Ag8Ge(100) slab (space group I4/mmm), 12.9 Å film; HSE06; calculated band gap: 0.00 eV
Lu2ZrO5(001) slab (space group Cmcm), 10.7 Å film; HSE06; EA: 1.07 eV